Computed values

Within r²SCAN, CdZn4SSe4 in Imm2 is found to have an E_f of -0.8 eV per atom.
Within PET-OMAD-S (machine-learned potential), CaScAu2Ga2 in P-3m1 is found to have a C44 of 27.48 GPa, a polycrystalline Poisson's ratio ν (Hill average) of 0.277, an aggregate compressional wave velocity V_P of 3.769 km s⁻¹, a transverse elastic wave velocity in the polycrystal of 2.092 km s⁻¹ and a Debye temperature derived from elastic moduli of 256.7 K.
Within HSE, Zn2Ge in Fm-3m is found to have an electronic DOS in a window of about ±0.2 eV centered on the Fermi energy of 0.156 states/eV per atom, an average electron speed at the Fermi level of 10.61 10⁵ m/s, an isotropic shear modulus μ (Hill approximation) of 26.28 GPa, a Hill-averaged Young's modulus of 69.80 GPa, a C11 of 91.77 GPa and a C12 of 55.53 GPa.
Within GGA-PBEsol, La3TaO7 in Cmcm (with the lattice vectors of Y3TaO7) is found to have a calculated electronic band gap of 3.6 eV. In the lab, unstrained La3TaO7 (orthorhombic weberite, Cmcm) shows a band gap of 4.6 eV.
MgTlBi in F-43m was studied in GGA-PBEsol, where its isotropic shear modulus μ (Hill approximation) equals 16.84 GPa, its Hill-averaged Young's modulus equals 43.99 GPa, its C11 equals 73.96 GPa, its C12 equals 19.82 GPa and its C44 equals 12.13 GPa.
Within HISS, Ga3AlPN3 in Pm (uniaxially strained by +1.6% along [100], zero transverse strain) is found to have a calculated E_g^dir of 1.266 eV, an E(ε) − E(0) of 3.593 meV/atom and a uniaxial stress σ (positive in tension) of 5.562 GPa.
Within GGA-PBEsol, Ca2SiSe2S2 in Cc is found to have an E_f of -1.5 eV per atom.
BaSiN2 in I-42d was studied in SOGGA11, where its low-frequency dielectric constant equals 31.